Calculated properties

## coincidence interface of Al(111) with Al-terminated α-Al2O3(0001), matched at 3:1 surface cells, rotated by 30°, Al2O3 strained by 2.8% and 2.8%
DFT-r2SCAN results
remark: not checked against measurements; an idealized interface
cleavage work within the aluminum, leaving the interfacial aluminum layer attached: 1.74 J/m^2